{"compound": "hydroxylated α-cristobalite SiO2(101) (single silanols, 4.9 OH/nm²)", "system": "reaction O-W(NtBu)2(NMe2)* + H → O-W(NtBu)2(NMeCH2)* + H2 (hydrogen abstraction by a radical; following O-H* + W(NtBu)2(NMe2)2 → O-W(NtBu)2(NMe2)* + HNMe2; the grafted W is bonded to one O of the surface), 1.63 nm² surface cell", "method": "r2SCAN+rVV10", "highest occupied level of the slab (before the step, relative to vacuum) [eV]": -5.58, "lowest unoccupied level of the slab (before the step, relative to vacuum) [eV]": -1.39, "change in the cell's outward dipole (at the transition state, from the surface before the step) [e Å]": -0.24}